Simulation summary

* hydroxylated α-cristobalite SiO2(101) with 4.9 single silanols per nm², reaction O-MoCl4* + MeOH → O-MoCl3(OMe)* + HCl (co-reactant's ligand exchange; following O-H* + MoCl5 → O-MoCl4* + HCl; the grafted Mo is bonded to one O of the surface), 1.63 nm² cell: HSE06-D3(BJ)//r2SCAN+rVV10 (remark: not checked against measurements) adsorption energy before reaction, E(adsorbed) − E(separated) -1.02 eV, net reaction energy including product desorption, from separated reactants to separated products 0.22 eV, best-site reaction energy including product desorption, from separated reactants to separated products (best of the sites found) -0.31 eV, reaction energy from separated reactants to adsorbed products, before desorption -0.31 eV, product desorption energy 0.53 eV
* InGaZnO4 (amorphous, 6.9 surface OH per nm²), Cl atom (bonded to Si; accepting 2 H bonds from O; one of 2 alike) of intact adsorbed Si2Cl6, coverage 0.86 per nm²: HSE06 ΔSCF on r2SCAN+rVV10 geometries (remark: not checked against measurements; one small patch, and a learned potential made the glass; the surface is metastable, as it has a lower form; at best metastable, as a reacted form is lower; a bond of the surface opens) Cl 2p3/2 XPS chemical shift referenced to the Cl atom bonded to Si in the free Si2Cl6 molecule -3.05 eV
* elementary step Mo(C6H6)(CO)3* + * → Mo(C6H6)(CO)2* + CO* on Mo(110): harmonic transition-state theory on optB88-vdW//rev-vdW-DF2 (remark: the same calculation in rev-vdW-DF2 missed its lab check on barriers; it probably has a faster way to split) log10 k_fwd (s⁻¹) at 200 °C 8.3, log10 k_fwd (s⁻¹) at 300 °C 9.1, log10 k_fwd (s⁻¹) at 400 °C 9.8, log10 kb (s⁻¹ per site, unit coverages) at 300 °C 5.4, log10 of the reaction probability per incident gas molecule at 300 °C 0.0
* bare Ru(0001), reaction [C4H7O]* + Hf(OtBu)4 → OtBu* + [C4H7O]Hf(OtBu)3* (Hf(OtBu)4 = tetrakis(tert-butoxo)hafnium) at a full inhibitor layer of butanal (bound by butanal → C4H7O* + ½ H2; 3.8 per nm²), less one molecule per cell,, 1.57 nm² cell, gas at 10 Pa: transition-state theory on rev-vdW-DF2//r2SCAN+rVV10 (remark: not checked against measurements; with estimated vibrations) log10[k(250 °C)/s⁻¹] for the adsorbed precursor state reacting -11.7
* Al(N(CH3)2)2Cp adsorbed on Al-terminated Al3Ta(110): rev-vdW-DF2 longest C-C bond length in the adsorbate 1.45 Å
* diamond cubic silicon, Mo interstitial defect (Mo_i): HSE06 (remark: a lower state may be missing; this method missed its lab check) most positive thermodynamically stable charge state 1 e, lowest thermodynamically stable charge state 0.00 e
* a free-standing (001) film of 6 cation layers cut from polar orthorhombic (Pca21) HfO2, polar axis c, with 1 HF taken up on each face per 26 Å² cell, faces named by its polarization as cut: r2SCAN on r2SCAN+rVV10 geometries (remark: not checked against measurements; the film left that phase as it relaxed, and what it became depends on the search) surface excess energy per unit area relative to the parent crystal and gaseous HF at 0 K, averaged over both sides 0.248 J m⁻², E_rel w.r.t. monoclinic P21/c bulk and HF(g) at 0 K 129.3 meV per cation
* 6-cation-layer free-standing (110) slab of α-PbO2-structured TiO2 (Pbcn), indexed on a 4.5 × 5.5 × 4.9 Å cell, bare: one-shot HSE06 on r2SCAN+rVV10 orbitals and geometries (remark: not checked against measurements) specific surface energy (mean of both faces) 1.02 J m⁻²